Compound	Case	Functional	Remark	Result
unsupported 8-cation-layer (011) slab cleaved from ferroelectric o-Hf0.5Zr0.5O2 (Pca21)	polar axis c, Hf and Zr in alternate planes, at -3% biaxial strain, bare, faces named by its polarization as cut	PBEsol on r2SCAN+rVV10 geometries	not checked against measurements; the film left that phase as it relaxed, and what it became depends on the search	slab excess energy over the equally strained bulk, divided by the combined area of both faces 1.157 J/m2; total energy referenced to the zero-strain bulk monoclinic phase (space group P21/c) 439.5 meV per cation; difference in vacuum energy level, positively poled face minus negatively poled face 0.00 eV
t-HfO2 (110) slab in vacuum (P42/nmc, 4 cation layers)	indices w.r.t. 3.6×3.6×5.2 Å cell, O swapped for 2 F on both sides, 2× per side per 26 Å²	one-shot HSE06 on r2SCAN+rVV10 orbitals and geometries	not checked against measurements; the film left that phase as it relaxed, and what it became depends on the search	surface excess energy per unit area, averaged over the top and bottom surfaces and referenced to the crystal and free HF and H2O at 0 K -1.668 J/m2; energy with respect to the bulk monoclinic (P21/c) phase and isolated HF and H2O molecules at 0 K -521.2 meV per cation
a free-standing (100) film of 3 cation layers cut from tetragonal (P42/nmc) ZrO2	indexed on a 3.6 × 3.6 × 5.2 Å cell, bare	r2SCAN on r2SCAN+rVV10 geometries	not checked against measurements; the film left that phase as it relaxed, and what it became depends on the search	slab energy in excess of the bulk crystal divided by the total area of both surfaces 1.362 J/m2; energy measured from that of the bulk P21/c monoclinic structure 1139.7 meV per cation; magnitude of the vacuum-level offset between the two faces 0.09 eV